Calculated properties

At the ωB97X-D3(BJ) level, gaseous CHClBrI (name: bromochloroiodomethane) shows a Br-C-I bond angle of 111 deg, a Cl-C-H bond angle of 108 deg, a Cl-C-I bond angle of 112 deg and a H-C-I bond angle of 107 deg.
At the ωB97X-D3(BJ) level, gaseous CHFBrI (name: bromofluoroiodomethane) shows a Br-C-I bond angle of 112 deg, a F-C-H bond angle of 109 deg, a F-C-I bond angle of 110 deg and a H-C-I bond angle of 108 deg.